First-principles data

## ZnPt2Mn [P4/mmm, #123]
r²SCAN results
interband ε2 (0.5 eV): 69
interband ε2 (0.75 eV): 42
interband ε2 (1 eV): 35
interband ε2 (1.25 eV): 25
interband ε2 (1.5 eV): 21
interband ε2 (2 eV): 20

## Ti2Ru5AlB2 [P4/mbm]
r²SCAN results
interband ε2 (0.5 eV): 64
interband ε2 (0.75 eV): 37
interband ε2 (1 eV): 30
interband ε2 (1.25 eV): 19
interband ε2 (1.5 eV): 17
interband ε2 (2 eV): 25

## AuLa2Ge3 [Fmmm, #69]
r²SCAN results
interband ε2 (3 eV): 16
interband ε2 (5 eV): 8.5

## GaPt12Zr3 [P4/mmm, #123]
r²SCAN results
interband ε2 (3 eV): 25
interband ε2 (5 eV): 9.4

## Ga4Bi3As [R3m]
r2SCAN+rVV10 results
interband ε2 (3 eV): 13
interband ε2 (5 eV): 8.6

## AuCuPd2Mg4 [R-3m, #166]
r²SCAN results
interband ε2 (0.5 eV): 45
interband ε2 (0.75 eV): 29
interband ε2 (1 eV): 15
interband ε2 (1.25 eV): 7.4
interband ε2 (1.5 eV): 4.5
interband ε2 (2 eV): 6.0

## Hf4SiAs [P4/mcc, #124]
r²SCAN results
interband ε2 (0.5 eV): 47
interband ε2 (0.75 eV): 32
interband ε2 (1 eV): 23
interband ε2 (1.25 eV): 22
interband ε2 (1.5 eV): 22
interband ε2 (2 eV): 20

## Mg3CaSr2 [P4/mmm, #123]
r²SCAN results
interband ε2 (0.5 eV): 36
interband ε2 (0.75 eV): 14
interband ε2 (1 eV): 12
interband ε2 (1.25 eV): 8.8
interband ε2 (1.5 eV): 8.5
interband ε2 (2 eV): 11

## IrRh3Y2Si4 [P-4m2, #115]
r²SCAN results
interband ε2 (0.5 eV): 58
interband ε2 (0.75 eV): 48
interband ε2 (1 eV): 35
interband ε2 (1.25 eV): 22
interband ε2 (1.5 eV): 17
interband ε2 (2 eV): 13

## Zn7Au4Sr3 [C2/m, #12]
r²SCAN results
interband ε2 (3 eV): 6.7
interband ε2 (5 eV): 4.2

## TiNb6Rh2 [C2/m]
r²SCAN results
interband ε2 (3 eV): 18
interband ε2 (5 eV): 15

## AlCo2Hf2 [Immm, #71]
r²SCAN results
interband ε2 (0.5 eV): 68
interband ε2 (0.75 eV): 41
interband ε2 (1 eV): 36
interband ε2 (1.25 eV): 27
interband ε2 (1.5 eV): 24
interband ε2 (2 eV): 24

## VWIr2 [Cmmm]
r²SCAN results
interband ε2 (3 eV): 28
interband ε2 (5 eV): 12

## In2ScSe4 [R-3m, #166]
r2SCAN+rVV10 results
interband ε2 (3 eV): 4.3
interband ε2 (5 eV): 8.5

## Ir7Sc4Ge6 [Im-3m, #229]
r²SCAN results
interband ε2 (3 eV): 23
interband ε2 (5 eV): 9.3

## Al3Mo4Sc2C3 [Cmcm, #63]
r²SCAN results
interband ε2 (3 eV): 12
interband ε2 (5 eV): 10